Simulation summary

We ran PBE on ordered Sc0.25Ga0.25Al0.5N (Pm) (biaxial ε∥ = -0.8%, (001) plane) and found that its theoretical VBM–CBM gap is 3.11 eV. When SnSi2O6 (C222) (2.5 GPa) is calculated with PBE0@PBE, the theoretical VBM–CBM gap is 5.85 eV.